[DFT-r2SCAN] epsilon-TaN (No. 189): density ρ = 14.25 g/cm³, energy above the lowest-energy combination of other phases = -106 meV atom⁻¹, cohesive energy of the solid = 7.69 eV atom⁻¹, N(EF) = 0.08 per eV per atom [measured: density = 13800 kg/m³ (ε, hexagonal), cohesive energy = 7.8 eV per atom (hexagonal, atomization enthalpy at 298 K, thermochemical cycle)]
[DFT-r2SCAN] SrPd3O4 (Pm-3n): ΔHf = -1.31 eV atom⁻¹
[DFT-r2SCAN] MnGa4 (No. 229), (2 1 1)-oriented surface: specific surface energy = 1.15 J/m^2
[a learned potential, on slabs that it relaxed and DFT didn't] Ba3SiO5 (I4/mcm): ⟨γ⟩_Wulff (MLIP-relaxed slabs, not DFT-relaxed) = 0.94 J/m^2, fractional contribution of the dominant facet family to the Wulff surface area, using MLFF-relaxed rather than DFT-relaxed slabs = 49 %, Wulff shape flatness (MLIP-relaxed slabs, no DFT relaxation) = 1, Wulff shape elongation (MLIP-relaxed slabs, no DFT relaxation) = 1.08, ECS sphericity from MLFF-relaxed slabs without DFT relaxation = 0.94